Simulation summary

formula, symmetry, case, method, remark, product of resistivity and electron mean free path along the c direction [10⁻¹⁶ Ω m²]
Nb₂Al, "I4/mcm, No. 140", -, DFT-PBEsol, -, 10.41
ThCr2Si2-type LaCo₂Si₂, -, -, DFT-r2SCAN, -, 9.095
AlB₂, "P6/mmm, No. 191", -, r²SCAN+D3(BJ)-ATM, -, 6.826
CaZr₂Pt₃, "P4/mmm, No. 123", -, DFT-r2SCAN, -, 20.94
TaHfMoRh, "P4mm, No. 99", lattice parameters set to TaNbMoRh values, DFT-PBEsol, -, 34.40
Ta₂Ru₃, "I4/mmm, No. 139", -, DFT-r2SCAN, -, 47.13
La₃In₂Al, "P-3m1, No. 164", -, DFT-r2SCAN, -, 33.01
Ti3Cu2Pd, P4/mmm, -, DFT-r2SCAN, -, 10.05
Ti2Cu2C, R-3m, on the lattice of Ti2Au2C, DFT-r2SCAN, -, 23.22
BaNbAuAs₂, "I-4m2, No. 119", -, DFT-r2SCAN, -, 31.36
LaAuSi, P63/mmc, -, DFT-r2SCAN, -, 77.59
ZrNb₂C₂, "R-3m, No. 166", -, DFT-r2SCAN, -, 24.48
Au₃InAl₂, "P4/mmm, No. 123", -, DFT-PBEsol, -, 7.490
SrZnGaGe2, I-4m2, on the lattice of SrMgGaGe2, DFT-PBEsol, -, 12.23
MgCdCu, "P4/nmm, No. 129", lattice parameters set to MgAgCu values, DFT-PBEsol, doubtful: it relaxed to a cell whose proportions differ from the given one's by over 8%, 12.17
Y₃Ru₂In, "P4/mmm, No. 123", -, DFT-r2SCAN, -, 13.20
PdInSn, P63mc, -, DFT-r2SCAN, -, 16.81
CuNiSb, "P4/nmm, No. 129", -, DFT-r2SCAN, -, 9.806
Zr₂ZnGa₃, "R-3m, No. 166", -, DFT-r2SCAN, -, 27.15
Ga₂InSb₂, "P-3m1, No. 164", -, DFT-r2SCAN, -, 20.57
LaPd₂Al₃, "P6/mmm, No. 191", -, DFT-PBEsol, -, 14.86
BaLaAg2Sb2, P-3m1, -, DFT-r2SCAN, doubtful, 244.7
MgTiZn, P4/nmm, on the lattice of MgHfZn, DFT-PBEsol, -, 31.08
Pd₂CdCu₃, "P4/mmm, No. 123", -, DFT-PBEsol, -, 14.07
InNi₂Si₂, "I4/mmm, No. 139", lattice parameters set to MgNi₂Si₂ values, DFT-PBEsol, -, 7.969
Hf2Zr3In, P4/mmm, -, DFT-r2SCAN, -, 20.20
SrPd₂SiAs, "I4mm, No. 107", -, DFT-r2SCAN, -, 10.46
TiNb3C2, P3m1, -, DFT-PBEsol, -, 17.00
TiZrWN₃, "P-6, No. 174", lattice parameters set to TiNbWN₃ values, DFT-PBEsol, -, 15.87
MgZr₄Cu, "P4/mmm, No. 123", -, DFT-r2SCAN, -, 48.44
Ca₃Au₂, "P-3m1, No. 164", -, DFT-r2SCAN, -, 17.66
Au5In, R32, -, DFT-r2SCAN, -, 10.71